Computed values

| compound | space group | case | method | remark | result | observed |
|---|---|---|---|---|---|---|
| HfRuN | P4/nmm | - | WC | - | volume 12 A^3/atom | - |
| Ti₅In | P4/mmm | - | GGA-PBEsol | - | E_f -0.1 eV/atom | - |
| KYSe₂ | R3m | - | GGA-PBEsol | - | calculated smallest valence-to-conduction band gap at the same k-point 2.640 eV | - |
| Cd₂HgZnTe₂SeS | Pmm2 | - | SevenNet-l3i5 (machine-learned potential) | - | bulk modulus B 41 GPa | - |
| MnSnNi₁₀ | C2/m | - | MACE-MPA-0 (machine-learned potential) | - | bulk modulus B 176 GPa | - |
| CuAl₃ | P3̄m1 | - | vdW-DF-cx | - | volume 15 A^3/atom | - |
| ScPdP | P6̄2m | - | PET-OMat-S (machine-learned potential) | without LO-TO splitting | maximum zone-center phonon frequency (no LO-TO splitting) 321 1/cm | - |
| Mo₃PdSe₈ | R3̄ | - | SevenNet-l3i5 (machine-learned potential) | - | volume 20 A^3/atom | - |
| hexagonal Gd2O3 | P-3m1 | +1.12% shear strain between [1-100] and [0001] | TASK | - | calculated band gap E_g 5.0 eV | unstrained Gd2O3 (cubic, Ia-3): band gap = 5.4 eV |
| B11 TiAg | P4/nmm | - | LDA | - | N(E) within ~0.2 eV of E_F 0.507 states/eV per atom | - |
| Cd₃In₂GaP₃Se₃ | Cm | external pressure of 1 GPa | HSE | - | calculated band gap E_g 1.5 eV | - |
| Nb₃TiMo₄ | P4/mmm | - | HISS | - | N(E) within ~0.2 eV of E_F 0.775 states/eV per atom | - |